Computed values

Within r2SCAN+rVV10, Cs2AuMnBr6 (I4/mmm) (remark: doubtful: it includes the strain energy of another functional's geometry) is found to have a formation energy per atom of -1.45 eV atom⁻¹.
Zr3SiN (Cmcm) was studied in r2SCAN+SOC, where its formation energy per atom equals -1.31 eV atom⁻¹.